{"compound": "Cs3Rb5MnO6 (cesium rubidium manganese oxide)", "space_group": "Cc", "method": "DFT (r2SCAN)", "magnetic moment [μB/atom]": 0.20}
{"compound": "Mn2P2S3Se3", "space_group": "R3", "system": "+3% biaxial strain in the (0001) plane", "method": "r²SCAN+rVV10", "magnetic moment [μB/atom]": 0.00}
{"compound": "Pb2TiTaO6 (lead titanium tantalum oxide)", "space_group": "P4/mmm", "system": "on the lattice of Pb2HfTaO6", "method": "DFT (PBEsol)", "magnetic moment [μB/atom]": 0.07}
{"compound": "intermetallic CoAu2Cu", "space_group": "C2/m", "system": "+6.75% shear strain between [100] and [010]", "method": "DFT (PBEsol)", "magnetic moment [μB/atom]": 0.44}
{"compound": "Co2NiAs2O8", "space_group": "P21/c", "method": "DFT (r2SCAN)", "magnetic moment [μB/atom]": 0.00}
{"compound": "ZnCdCuO3 (zinc cadmium copper oxide)", "space_group": "P4mm", "method": "r²SCAN+rVV10", "magnetic moment [μB/atom]": 0.02}
{"compound": "Fe3Co3O8 (iron cobalt oxide)", "space_group": "R-3m", "method": "DFT (PBEsol)", "magnetic moment [μB/atom]": 0.38}
{"compound": "BiFeO3", "space_group": "R3c", "method": "WC", "remark": "not the ground state", "magnetic moment [μB/atom]": 0.66, "measured": "BiFeO3 (perovskite): saturation moment per atom 0.01 μB (in a saturating field, 5 K, weak ferromagnetism of canted antiferromagnet, epitaxial film, SQUID magnetometry)"}
{"compound": "Mn2GaAl2Ge", "space_group": "P4mm", "system": "-1.6% biaxial strain in the (001) plane", "method": "DFT (PBE)", "magnetic moment [μB/atom]": 0.65}
{"compound": "HfVN2 (hafnium vanadium nitride)", "space_group": "P4/mmm", "system": "-3.6% uniaxial strain along [100]", "method": "DFT (PBEsol)", "remark": "not the ground state", "magnetic moment [μB/atom]": 0.29}
{"compound": "KLaRu2O6 (potassium lanthanum ruthenium oxide)", "space_group": "I-42m", "system": "+1.5% biaxial strain in the (001) plane", "method": "LAK", "magnetic moment [μB/atom]": 0.40}
{"compound": "Co5Ge2Si3", "space_group": "P4/mmm", "system": "+0.75% biaxial strain in the (001) plane", "method": "DFT (PBEsol)", "magnetic moment [μB/atom]": 0.26}
{"compound": "Lu3Fe13C2 (lutetium iron carbide)", "space_group": "P6/mmm", "method": "DFT (PBE)", "magnetic moment [μB/atom]": 1.32}
{"compound": "V2S3Se", "space_group": "P-6m2", "system": "P-6m2 order with 15% unlike pairs", "method": "PBE+D3(BJ)", "magnetic moment [μB/atom]": 0.25}
{"compound": "CoNiF4", "space_group": "Cmmm", "system": "+2.4% biaxial strain in the (001) plane", "method": "LDA+U", "remark": "doubtful: the cell isn't fully relaxed", "magnetic moment [μB/atom]": 0.17}
{"compound": "BiRuSc2O6 (bismuth ruthenium scandium oxide)", "space_group": "R3", "method": "LAK", "magnetic moment [μB/atom]": 0.10}